When ordered In0.5Al0.5As in P3m1 is calculated with AK13, the mean electron mass is 0.14 electron masses.

We ran HSE12 on MgSc2Fe in P4/mmm (+1% (001) biaxial strain) and found that its energy relative to the unstrained cell is 1.983 meV/atom and its mean in-plane stress, positive in tension is 1.669 GPa.

We ran DSH on SnO in Pca2_1 (under uniaxial strain of +3% in the [100] direction, other dimensions fixed) and found that its onset of strong absorption (10 per μm) is 3.658 eV, its reflectance at 589 nm is 18.82 %, its refractive index at 589 nm is 2.533, its extinction coefficient at 589 nm is 0.000, its refractive index at 193 nm is 1.705 and its extinction coefficient at 193 nm is 1.361. Measurements on unstrained SnO (P4/nmm) find a refractive index of 2.78 (at 589 nm).

We ran PBEsol on Fe4Pt6CoNi in P4/mmm (pressure: 6 GPa) and found that its lattice constant a is 2.658 Å, its lattice constant c is 43.89 Å, its density is 16.18 g/cm³, its mean distance to the nearest neighbour is 2.617 Å, its shortest distance from Ni to its first shell of neighbours is 2.605 Å and its longest distance from Ni to its first shell of neighbours is 2.658 Å.